When C14H10N4 in P-1 is calculated with r2SCAN+D4, the m_e* is 1.20 m₀.
We ran PBEsol on WRbCsO₄ in I-4 (with the lattice vectors of CsRbOsO₄) and found that its m_e* is 0.65 m₀.
We ran r2SCAN on PtCu₅TaTi in Pmm2 ((001)-plane biaxial strain: -1.2%) and found that its D(E) averaged from about 0.2 eV below to about 0.2 eV above E_F is 0.647 states/eV per atom, its strain energy is 2.829 meV atom⁻¹ and its mean biaxial stress (tension positive) is -2.777 GPa.
We ran mBEEF on CrMn₂Se₆ in C2/m and found that its D(E) averaged from about 0.2 eV below to about 0.2 eV above E_F is 0.248 states/eV per atom, its electron spin polarization in an energy window around E_F is 56.43 % and its maximum spin magnetic moment on a single atom is 3.368 μ_B.